DFT results

Cd$_6$S$_3$Se$_2$Te (P-4m2) was studied in r2SCAN, where its lowest optical phonon at the zone centre (negative if imaginary) equals 27.99 cm⁻¹, its mean lattice thermal conductivity at 300 K equals 5.084 W/(m K), its lattice thermal conductivity across the c axis at 300 K equals 5.640 W/(m K), its lattice thermal conductivity along the c axis at 300 K equals 3.972 W/(m K) and its mean lattice thermal conductivity at 300 K with a single isotope of each element equals 5.183 W/(m K).